DFT results

r2SCAN+D3(BJ)-ATM gives a C2 Mo1 V1(10-10) slab in P-3m1, trigonal (12.4 Å thick) a γ_surf of 2.38 J m-2. PBEsol predicts that substitutional Ir on the Co site (Ir_Co) in Co1 Rh1 V6 in Pm-3, cubic (on 1 of 4 sublattice sites) has an average DOS within approximately ±0.4 eV of the Fermi level of 0.982 states/eV per atom.